According to SCAN, neutral interstitial hydrogen (H<sub>i</sub>) in GeSi<sub>2</sub> in Imm2, No. 44 (in the silicon-rich limit, using a cell of 30 atoms) (remark: doubtful: it includes the strain energy of another functional's geometry) has a defect formation energy of 1.65 eV.

At the DFT (r2SCAN) level, PtNiGe in Pmmn shows a density of states within about 0.2 eV of the Fermi level of 0.473 states/eV per atom.

At the DFT (PBEsol) level, Al<sub>4</sub>CuRh in I422, No. 97 shows a lattice constant a of 5.990 Å, a lattice constant c of 5.007 Å, a density of 5.073 g/cm³, a mean distance to the nearest neighbour of 2.544 Å and a mean distance from Rh to its 10 nearest neighbours of 2.552 Å.

According to DFT (PBEsol), VNbTi<sub>2</sub>O<sub>8</sub> in P1, No. 1 has a computed band gap of 0.00 eV.